Calculated properties

Within BEEF-vdW + harmonic transition-state theory on rescaled rev-vdW-DF2 geometries and vibrations, near-surface diffusion of atomic N into the Ru(10-10) slab (10.1 N/nm² (7/cell), weakest-bound adatom, surface → subsurface (≤ 2.15 Å deep), most stable site of each, rest on the surface) (remark: not checked against measurements; metastable, as a structure with two adatoms bonded lies lower; the saddle leads to a state with another adatom moved) is found to have a lg(k/s⁻¹) at 200 °C of 4.1, a lg(k/s⁻¹) at 300 °C of 5.7 and a lg(k/s⁻¹) at 400 °C of 6.8.